Q: What does r2SCAN give for Hg2Re3O12 in P-3?
A: The magnetization M is 0.00 μB per atom.